Simulation summary

Task: estimate the r2SCAN result for Hf5Ge3B in P63/mcm.
Answer: volume-normalized absorption cross section of a small nanosphere in water (400–700 nm) 10 μm²/μm³ and volume-normalized absorption cross section of a small nanosphere in water (700–1350 nm) 6.4 μm²/μm³

Q: What does r2SCAN give for ScPd2Cu3 in C2/c?
A: The volume is 14 Å3/atom.